Task: estimate the MS-B86bl result for Zr4TiPt (Amm2, No. 38) (remark: doubtful: it includes the strain energy of another functional's geometry).
Answer: ΔH_mix relative to Ti5Pt (Cmmm) and Zr5Pt (Cmmm) 20.80 meV atom⁻¹